{"formula": "gaseous PPhCl2", "case": "name: dichloro(phenyl)phosphine", "xc": "ωB97M-V//ωB97X-D3(BJ)", "remark": "not checked against measurements", "vertical ionization energy [eV]": 9.48, "adiabatic ionization energy [eV]": 8.66, "vertical electron affinity [eV]": 0.00, "adiabatic electron affinity [eV]": 1.04, "anion vertical detachment energy [eV]": 3.48}
{"formula": "Mo(110) with one top-layer Mo atom replaced by Ge", "xc": "rev-vdW-DF2", "height of Ge above the clean surface's top atoms [Å]": 0.22, "displacement of Ge from the lattice site [Å]": 0.22, "distance from Ge to the nearest Mo [Å]": 2.77, "Bader charge of Ge [e]": -0.48, "largest displacement of a host atom [Å]": 0.05}
{"formula": "CH₃CH(CH₂)OH on Rh(111)", "xc": "rev-vdW-DF2", "net Bader charge on the adsorbate [e]": -0.08, "work function change on adsorption (one adsorbate per 1.01 nm²) [eV]": -0.89, "highest harmonic wavenumber of the adsorbate [cm-1]": 3531}
{"formula": "Si", "case": "Mn–B defect pair (Mnᵢ–B(Si)), charge 0, spin 2, about Cs symmetry, nucleus: Si with 4 Si at 2.35 to 2.47 Å and 1 Mn at 2.41 Å, 2.41 Å from the atom with the most spin", "xc": "r²SCAN on HSE06 geometries", "remark": "the isotropic part lacks core polarization", "isotropic ²⁹Si hyperfine coupling a [MHz]": 7.28, "axial ²⁹Si hyperfine coupling b (A∥ = a + 2b) [MHz]": 1.80}
{"formula": "ZnF₂ surface with (110) orientation", "case": "reaction Zn* + 2 F* + 2 SiI4(g) → Zn vacancy + ZnI2(g) + 2 SiFI3(g) at a top Zn atom (originally bonded to 5 F), cell area 1.65 nm²", "xc": "ωB97M-V//r²SCAN+rVV10", "remark": "r2SCAN+rVV10 missed its lab check on which materials etch", "overall reaction energy per atom removed [eV]": 0.82}
{"formula": "AlN", "case": "Br on the N site (Br(N)), 1×10²⁰ cm⁻³ of defects in the +2 charge state, neglecting phonon-carrier scattering", "xc": "HSE06 (partly with r²SCAN force constants) + T-matrix and Boltzmann transport", "remark": "the same calculation in r2SCAN missed its lab check on dopants that give free carriers; the defect's scattering is probably a little low", "lattice thermal conductivity at 300 K (perpendicular to c) [W/(m K)]": 125, "lattice thermal conductivity at 300 K (along c) [W/(m K)]": 124}
{"formula": "aqueous cleavage of the Si-O bond of Si(OH)2-O in the ring Si(OH)2O(Si(OH)2O)2 (a cluster model of strained SiO2) by water", "case": "associative mechanism, in pure water, 3 extra water molecules treated explicitly", "xc": "PBE0-D3(BJ)/SMD//B3LYP-D4", "remark": "this method missed its lab check; in ωB97M-V/SMD it lies below a neighboring minimum, so is no barrier from that side", "Gibbs energy of the first transition state relative to the separated reactants (Si-O forms and 2 H transfers, 25 °C) [kJ/mol]": 64.6}
{"formula": "amorphous InGaZnO₄ with 6.9×10¹⁴ OH/cm²", "case": "reaction [C6H6N]* + MoO2Cl2 → Cl* + [C6H6N]MoO2Cl at a full inhibitor layer of aniline (bound by aniline + OH* → C6H6N* + H2O; 4.3 per nm²), less one molecule per cell,, supercell area of 1.16 nm²", "xc": "r²SCAN+rVV10", "remark": "an unconfirmed saddle; one patch of a glass that a learned potential made; the slab has a lower form", "Bader charge of the reacting Zn atom at the transition state [e]": 1.29, "Bader charge of the reacting N atom at the transition state [e]": -1.28, "Bader charge of the reacting Mo atom at the transition state [e]": 2.49, "Bader charge of the reacting Cl atom at the transition state [e]": -0.62}
{"formula": "gaseous GeH2(NHMe2)", "case": "name: (dimethylamine)dihydridogermanium", "xc": "binary-encounter-Bethe (BEB) theory on Hartree-Fock orbitals with an ωB97M-V threshold", "remark": "not checked against measurements", "total electron-impact ionization cross section at 50 eV [Å²]": 12.5, "total electron-impact ionization cross section at 70 eV [Å²]": 12.8, "total electron-impact ionization cross section at 100 eV [Å²]": 12.1, "total electron-impact ionization cross section at 200 eV [Å²]": 9.24, "total electron-impact ionization cross section at 500 eV [Å²]": 5.27, "total electron-impact ionization cross section at 1000 eV [Å²]": 3.16}
{"formula": "In-Ga-Zn oxide (amorphous, 5:1:3 metal atomic ratio)", "case": "O atom (bonded to 1 In and 3 Zn; 2.74 Å from the defect) at interstitial H (charge +1; as a hydroxyl; nearest metals Zn at 2.3 Å, In at 2.6 Å, In at 2.7 Å, In at 2.8 Å and In at 2.9 Å)", "xc": "HSE06 on r²SCAN geometries", "remark": "such values missed their lab check; a learned potential made the glass", "quadrupole coupling C_Q of ¹⁷O [MHz]": -1.97}
{"formula": "Ga,F-codoped polar orthorhombic Hf₀.₅Zr₀.₅O₂ (Pca2₁) with Ga on 6.25% of cation sites and F on 3.12% of anion sites", "case": "no applied stress, random alloy modelled by one Hf₁₅Zr₁₅Ga₂O₆₂F₂ SQS, single-domain, axis convention: 1 the longest axis, 3 parallel to P on the fluorite-referenced branch", "xc": "DFT-LDA", "remark": "not checked against measurements", "piezoelectric constant d33 [pm/V]": -2.7, "piezoelectric constant d31 [pm/V]": -2.9, "piezoelectric constant d32 [pm/V]": -2.0, "piezoelectric constant d15 [pm/V]": -4.8, "piezoelectric constant d24 [pm/V]": 9.7, "piezoelectric constant d33,f of a clamped film (along c) [pm/V]": -4.25}
{"formula": "hexagonal P₇Ru₁₂Sc₂", "sg": "P6̄", "case": "structure optimized with r2SCAN", "xc": "HSE06 + Boltzmann transport with a constant relaxation time", "remark": "the same calculation in r2SCAN missed its lab check on Hall coefficients for a constant mean free path; so anisotropic that a polycrystal's value can lie far from the mean", "ordinary weak-field Hall coefficient at 295 K (negative if electron-like) (field along a) [×10⁻¹⁰ m³/C]": 2.20, "ordinary weak-field Hall coefficient at 295 K (negative if electron-like) (field along c) [×10⁻¹⁰ m³/C]": 10.4, "ordinary weak-field Hall coefficient at 295 K (negative if electron-like) (averaged over directions) [×10⁻¹⁰ m³/C]": 4.93}
{"formula": "gaseous ScCl3(CO)", "case": "name: carbonyltrichloroscandium", "xc": "ωB97M-V//ωB97X-D3(BJ)", "change in the cation's energy on relaxing from the neutral's geometry [eV]": -0.76, "change in the anion's energy on relaxing from the neutral's geometry [eV]": -0.76}
{"formula": "Cu(111) (clean surface)", "case": "surface Cu atom (bonded to 9 Cu, and to I and Zr of the adsorbate; 0.1 Å above the adsorbate-free surface's top heavy atom; one of 2 alike) beside intact adsorbed ZrI4, adsorbed at a surface density of 1.14 × 10¹⁴ per cm²", "xc": "r²SCAN on r²SCAN+rVV10 geometries", "Bader charge of Cu (ground state) [e]": 0.03, "Bader charge of Cu (with the core hole, counting its charge) [e]": 0.54}
{"formula": "free-standing (111) slab of polar orthorhombic (Pca21) ZrO₂ with 5 cation layers", "case": "polar c direction, ε_∥ = -1.5% (biaxial), both faces bare", "xc": "r²SCAN+rVV10", "remark": "not checked against measurements", "mean cation Bader charge in cation layer 1 (counted from the polarization's positive face) [e]": 2.65, "mean cation Bader charge in cation layer 2 (counted from the polarization's positive face) [e]": 2.68, "mean cation Bader charge in cation layer 3 (counted from the polarization's positive face) [e]": 2.68, "mean cation Bader charge in cation layer 4 (counted from the polarization's positive face) [e]": 2.68, "mean cation Bader charge in cation layer 5 (counted from the polarization's positive face) [e]": 2.65}
{"formula": "loss of one F atom from adsorbed CFO to the W(110) surface, leaving CO* and F*", "xc": "optB88-vdW//rev-vdW-DF2", "remark": "the same calculation in rev-vdW-DF2 missed its lab check", "activation barrier from the adsorbed reactant [eV]": 0.25}
{"formula": "sinoite (N₂OSi₂)", "case": "Sn on the Si site (Sn(Si)), lowest-energy configuration for each charge state", "xc": "r2SCAN meta-GGA", "remark": "not checked against measurements", "relaxation volume (charge 0) [Å³]": 11.3, "slope of the formation energy with tensile biaxial strain in the (001) plane (charge 0) [meV/%]": -162, "slope of the formation energy with tensile strain under uniaxial stress along [100] (charge 0) [meV/%]": -78}
{"formula": "Ti_3/h-BN monolayer", "case": "lowest-energy structure found, unreacted with the surface", "xc": "DFT (PBEsol)", "remark": "the same calculation in r2SCAN+rVV10 missed its lab check", "binding energy per atom against isolated adatoms (positive if bound) [eV]": 2.11, "energy to detach one atom as an isolated adatom [eV]": 3.89, "energy per atom relative to the bulk metal [eV]": 2.59, "binding energy per atom against free atoms (positive if bound) [eV]": 3.23}
{"formula": "C₂H₄-covered Ir(111)", "case": "A = 1.03 nm²", "xc": "RPBE//rev-vdW-DF2", "mean adsorption energy per adsorbate (negative if bound) (1.0 per nm²) [eV]": -0.61, "mean adsorption energy per adsorbate (negative if bound) (1.9 per nm²) [eV]": -0.56, "mean adsorption energy per adsorbate (negative if bound) (2.9 per nm²) [eV]": -0.53, "mean adsorption energy per adsorbate (negative if bound) (3.9 per nm²) [eV]": -0.50, "mean adsorption energy per adsorbate (negative if bound) (4.8 per nm²) [eV]": -0.31, "mean adsorption energy per adsorbate (negative if bound) (5.8 per nm²) [eV]": -0.16}
{"formula": "α-cristobalite SiO2(101) with 4.9 single silanols per nm²", "case": "reaction O-TaCl4* + GeH4 → O-TaHCl3* + GeH3Cl (ligand swap with a co-reactant; following O-H* + TaCl5 → O-TaCl4* + HCl; the grafted Ta is bonded to one O and one OH of the surface), 1.63 nm² cell", "xc": "r²SCAN+rVV10", "Bader charge of the reacting Ta atom at the transition state [e]": 2.66, "Bader charge of the reacting Cl atom at the transition state [e]": -0.60, "Bader charge of the reacting Ge atom at the transition state [e]": 1.49, "Bader charge of the reacting H atom at the transition state [e]": -0.46}
{"formula": "gaseous InCl2(StBu)", "case": "name: (tert-butanethiolato)dichloroindium", "xc": "binary-encounter-Bethe (BEB) theory on Hartree-Fock orbitals with an ωB97M-V threshold", "remark": "not checked against measurements", "electron-impact ionization rate coefficient (Maxwellian electrons, kT = 2 eV) [m³/s]": 4.6e-16, "electron-impact ionization rate coefficient (Maxwellian electrons, kT = 3 eV) [m³/s]": 4.1e-15, "electron-impact ionization rate coefficient (Maxwellian electrons, kT = 5 eV) [m³/s]": 2.9e-14, "electron-impact ionization rate coefficient (Maxwellian electrons, kT = 10 eV) [m³/s]": 1.6e-13}
{"formula": "dissociation of GaOBr⁻ into GaBr⁻ and O in the gas phase", "xc": "ωB97M-V//ωB97X-D3(BJ)", "remark": "not checked against measurements", "dissociation energy at 0 K [eV]": 4.53}
{"formula": "gaseous RuO", "case": "name: ruthenium monoxide", "xc": "PBE0-D3(BJ)//ωB97X-D3(BJ)", "remark": "the triplet is spin-contaminated, so the true gap may differ much", "electronic energy of the triplet relative to the quintet [eV]": 0.58}
{"formula": "bimolecular gas-phase exchange AlH(CH₃)₂ + SiH₂Cl₂ → Al(CH₃)₂Cl + SiH₃Cl", "xc": "CCSD(T)//ωB97X-D3(BJ)", "remark": "not checked against measurements", "reaction enthalpy at 298 K [kJ/mol]": -80.5}
{"formula": "CH₃C(CH₂)NH₂ on Si-terminated NiSi₂(111)", "xc": "optB88-vdW//rev-vdW-DF2", "remark": "the same calculation in rev-vdW-DF2 missed its lab check on binding energies", "harmonic free energy of adsorption at 10 Pa (200 °C) [eV]": 0.15, "harmonic free energy of adsorption at 10 Pa (300 °C) [eV]": 0.41, "harmonic free energy of adsorption at 10 Pa (400 °C) [eV]": 0.67}
{"formula": "In-Ga-Zn oxide (amorphous, 3:1:2 metal atomic ratio)", "case": "In atom (bonded to 5 O at 2.13 to 2.19 Å), non-defective cell, melt-quench realization 6", "xc": "r2SCAN meta-GGA", "remark": "such values missed their lab check, which had only other elements; a learned potential made the glass", "quadrupole coupling C_Q of ¹¹⁵In [MHz]": 212, "field-gradient asymmetry η": 0.50}
{"formula": "In-Ga-Zn oxide (amorphous, 1:3:6 metal atomic ratio)", "case": "Ga atom (neighbours O at 1.84, 1.85 and 1.93 Å; nearest metal Zn at 2.99 Å; 1.85 Å from the defect) with the most spin in its sphere at an O vacancy (charge +1; the missing O was bonded to 2 Ga and 2 Zn; nearest metals Ga at 1.8 Å, Zn at 1.9 Å, Ga at 2.4 Å, Zn at 2.4 Å and Ga at 3.5 Å)", "xc": "r2SCAN meta-GGA", "remark": "a learned potential made the glass; this form is never the stable one in HSE06", "net s spin on the atom (in its PAW sphere) [electrons]": 0.128, "net p spin on the atom (in its PAW sphere) [electrons]": 0.114, "net d spin on the atom (in its PAW sphere) [electrons]": 0.004}
{"formula": "gas-phase reaction Hf(CH3)2Cp2 + cyclo[CH2SiH2CH2SiH2] → Hf(CH2SiH2CH2SiH2(cyclo[CHCHCHCHCH]))(CH3)2Cp", "case": "second reactant: a molecular model of a carbosilane ring of two Si; surface modeled: a low-k organosilicate", "xc": "PW6B95-D3(BJ)//ωB97X-D3(BJ)", "remark": "not checked against measurements; another of the model's groups binds in the highest saddle, which may lie too low; part of the path wasn't followed, so the barrier may be higher", "activation enthalpy at 298 K (from separated reactants, singlet path) [kJ/mol]": 189.4}
{"formula": "CO₂(ads) → CO(ads) + O(ads) on Ru(0001) with a preadsorbed CO density of 9.8 nm⁻²", "case": "A = 1.02 nm²", "xc": "harmonic transition-state theory on r²SCAN+rVV10//rev-vdW-DF2", "remark": "the same calculation in rev-vdW-DF2 missed its lab check on clean surfaces' barriers; the barrier may be too high, as the path starts above the reactants' lowest state", "log10 of the forward rate constant in s⁻¹ (200 °C)": 3.5, "log10 of the forward rate constant in s⁻¹ (300 °C)": 4.9, "log10 of the forward rate constant in s⁻¹ (400 °C)": 5.9, "log10 of the backward rate constant in s⁻¹ (300 °C, per site at unit coverages)": 0.4}
{"formula": "GaN", "case": "Co on the Ga site (Co(Ga)), spin state with total moment 4 μB for defect charge 0 and 3 μB for defect charge -1", "xc": "DD-r²SCAN", "remark": "from an extrapolated curve; such barriers missed their lab check, and real ones can be far lower", "classical capture barrier from the configuration-coordinate curves (hole capture at charge -1) [eV]": 0.66}
{"formula": "the Σ43 (335)[1-10] symmetric tilt grain boundary in bcc Ta", "xc": "PBEsol+SOC + Landauer transport", "remark": "the same calculation in r2SCAN missed its lab check; a lower structure may exist; may depend on the cell's size", "specific resistance [fΩ m²]": 0.542, "mean electron reflection probability [%]": 48.8, "Landauer conductance per area [×10¹⁵ S/m²]": 0.9003}
{"formula": "additional F atom in a-TiN", "case": "mean of per-cell values, equilibrium occupation probability of 0.5 for the minimum-energy site, ideal gaseous F₂", "xc": "RPBE on rescaled r²SCAN geometries", "remark": "not checked against measurements; a cell of the glass isn't fully settled; a most stable site has a host atom moved to another place, and a lower one may have been missed; a learned potential made the glass", "log10 of the gas pressure in bar (25 °C)": -119.9, "log10 of the gas pressure in bar (100 °C)": -94.1, "log10 of the gas pressure in bar (400 °C)": -48.6}